Simulation summary

FePb2TaO6 in Pmna by DFT (LDA) (remark: not the ground state; doubtful: it includes the strain energy of another functional's geometry) → energy relative to the ordered C2/m structure -31.39 meV atom⁻¹
4H-Ge in P63/mmc, +3.38% shear strain between [1-100] and [0001] by DFT (LDA) (remark: without LO-TO splitting) → ω_max(Γ) 296 cm^-1 [experiment: unstrained Ge (diamond, Fd-3m): highest zone-centre phonon 300.7 cm⁻¹ (single crystal, 298 K, Raman scattering)]
Ba2SnTiO6 in P4/mmm by SevenNet-l3i5 (machine-learned potential) → cell volume per atom 13.9 Å3/atom
Si5GeN8 in Pm, biaxially strained by -1.5% in the (001) plane by PET-MAD-S 1.6 (machine-learned potential) → cell volume per atom 10.5 Å3/atom
AlGa2N3 in Immm, uniaxial strain ε = -3% along [100] by DFT-PBEsol (remark: without LO-TO splitting) → ω_max(Γ) 635 cm^-1
Ga3NPAs in P3m1, -2.4% biaxial strain in the (11-20) plane by PET-OMat-S (machine-learned potential) → strain energy E_s 11.83 meV atom⁻¹, mean in-plane stress σ_∥ (positive = tensile) -4.362 GPa
Mg3CdF8 in Pm-3m by HSE06@PBE → calculated band gap 6.64 eV
aluminum niobate in Pbcn, biaxially strained by +2.4% in the (001) plane by DFT-PBEsol → conduction-band effective mass 1.04 m_e
hexagonal boron nitride, biaxially strained by +0.75% in the (0001) plane by r2SCAN+rVV10 → strain energy E_s 3.273 meV atom⁻¹, mean in-plane stress σ_∥ (positive = tensile) 8.178 GPa
CuCo in P-6m2, biaxially strained by -2.4% in the (11-20) plane, cell otherwise fixed by SevenNet-l3i5 (machine-learned potential) → strain energy E_s 20.47 meV atom⁻¹, mean in-plane stress σ_∥ (positive = tensile) -12.71 GPa
L12 Ni3Co by PET-OMat-S (machine-learned potential) → energy per atom referenced to the Cmmm structure 3.20 meV atom⁻¹
SnTi2SiO8 in Pmmm, under 8 GPa by DFT-r2SCAN → harmonic mean of the directional hole effective masses 1.820 m_e
B2NP in Cm, uniaxial strain ε = +1.2% along [001] by PBE+D3 → cell volume per atom 9.9 Å3/atom
TaK3O8 in I-42m, biaxially strained by +0.75% in the (001) plane by DFT (LDA) → conduction-band effective mass 1.46 m_e
MoWS2Se2 in Pm, biaxially strained by -3% in the (001) plane by rev-vdW-DF2 → harmonic mean of the directional hole effective masses 1.075 m_e, strain energy E_s 28.68 meV atom⁻¹, mean in-plane stress σ_∥ (positive = tensile) -8.217 GPa
NbBiPb2O6 in P4/mmm by DFT-PBE → DOS near E_F (about ±0.2 eV) 0.220 states/eV per atom